DFT results

Compound; Symmetry; System; Method; Remark; Base-10 logarithm of the solid solubility of nitrogen at 100 °C in atoms per matrix atom; Base-10 logarithm of the solid solubility of nitrogen at 400 °C in atoms per matrix atom; Base-10 logarithm of the solid solubility of nitrogen at 800 °C in atoms per matrix atom
cubic Al₃Sc; Pm3̄m, no. 221; nitrogen at an interstitial site (Nᵢ), under 1 bar of N2, if no compound forms; RPBE on rescaled r²SCAN geometries; not checked against measurements; -2.9; -3.6; -3.9
cubic Ni₃Si; Pm3̄m, no. 221; nitrogen at an interstitial site (Nᵢ), under 1 bar of N2, if no compound forms; RPBE on rescaled r²SCAN geometries; not checked against measurements; -35.9; -22.3; -16.0